r2SCAN meta-GGA predicts that a S dopant on a Se site (S_Se) (site 2 of 4) in KAsSe₂ (Cc) (substituted fraction x = 1/16) has a substitution energy of -0.07 eV.